Simulation summary

Task: estimate the PBEsol on r2SCAN geometries result for interstitial Ni in amorphous SrTiO3 (q = 0, ensemble mean over amorphous models, lowest-energy site in each) (remark: not checked against measurements; a learned potential made the glass).
Answer: solution energy with bulk nickel as the reference state 1.43 eV and solution energy relative to a free nickel atom -4.03 eV

Task: estimate the r2SCAN meta-GGA result for a Cl_i center in AlTi2N (space group P6_3/mmc) (Cl incorporated from HCl with loss of H2, at its preferred site coordinated to 2 Ti and 3 Al) (remark: not checked against measurements).
Answer: energy of solution ΔE_sol (ZPE not included) 2.91 eV and ZPE-corrected solution energy 2.92 eV